DFT results

TiNi$_{14}$Ga (space group P4/mmm) by DFT-r2SCAN => site moments (Ti) -0.23 μB
Rb$_2$NpI$_2$Cl$_4$ (space group I4/mmm) by r²SCAN+U => formation energy -1.95 eV/atom
Y$_5$ScAl$_3$ (space group P$\bar{6}$2m) by DFT-r2SCAN => mean Bader basin volume (Y) 19.7 Å³, mean Bader basin volume (Sc) 18.0 Å³, mean Bader basin volume (Al) 38.6 Å³
Mg$_4$AlB$_{10}$ (space group P6/mmm) by DFT-r2SCAN => shear modulus 131 GPa, Young's modulus 310 GPa, Poisson ratio 0.18, density 2.77 g/cm³, hydrostatic bulk modulus 158 GPa, universal anisotropy index 1.8
BaSrPtAl (space group R3m) by r²SCAN+rVV10 => quadrupole coupling size (Sr) 4.94 MHz, highest NQR line (Sr) 0.824 MHz, field gradient Vzz (Al) 3.00 ×10²¹ V/m², field gradient's asymmetry (Al) 0.00, quadrupole coupling size (Al) 10.6 MHz, highest NQR line (Al) 3.19 MHz
Hf$_6$Zn$_5$In (space group Immm) by DFT-r2SCAN => permittivity at 633 nm (ε1) -0.07, permittivity at 633 nm (ε2) 19
BaSr3Al8 (space group R3m) by DFT-r2SCAN => reflectance (450 nm) 56 %, reflectance (550 nm) 56 %, reflectance (633 nm) 63 %, reflectance (650 nm) 64 %
KTaB2O6 (space group Pmn21) by r²SCAN shifted to the HSE06 gap => onset of direct absorption at 1 per μm 5.91 eV, computed onset above band gap 0.62 eV, onset of direct absorption at 10 per μm 6.21 eV, direct absorption at 589 nm 0.00 per μm, efficiency of an ideal solar cell 0.5 μm thick by direct absorption 0.0 %
MnFe$_3$Nb$_8$O$_{24}$ (space group P1) by r²SCAN+U => energy above hull 0.0 meV/atom, density 5.36 g/cm³
dhcp Co (space group P6$_3$/mmc) by DFT-r2SCAN => log moment slope with log volume 0.45, hydrostatic bulk modulus 224 GPa; vs expt.: Co (hexagonal, P63/mmc): bulk modulus = 190.1 GPa (single crystal, from elastic constants)
CoPt$_2$Te$_6$ (space group C2/m) by r²SCAN+rVV10 => permittivity at 633 nm (ε1) 7.8, permittivity at 633 nm (ε2) 19
TlPbInCl$_6$ (space group P312) by DFT-HSE06 => computed band gap 4.00 eV
ZnNiScO$_4$ (space group C2/c) by r²SCAN+U => formation energy -2.21 eV/atom
Cs$_2$Cu$_2$MgBr$_6$ (space group C2/m) by r²SCAN+rVV10 shifted to the HSE06 gap => onset of direct absorption at 1 per μm 2.87 eV, computed onset above band gap 0.09 eV, onset of direct absorption at 10 per μm 4.68 eV, direct absorption at 589 nm 0.00 per μm, efficiency of an ideal solar cell 0.5 μm thick by direct absorption 5.7 %
MgAl$_2$VO$_6$ (space group P1) by r²SCAN+U => electron mass (at 6° from a) 3.3 m_e, electron mass (at 16° from [011]) 15 m_e, electron mass (at 23° from [01−1]) 21 m_e
Cs$_2$Hg$_2$F$_7$ (space group P$\bar{1}$) by DFT-r2SCAN => volume 20.6 Å³/atom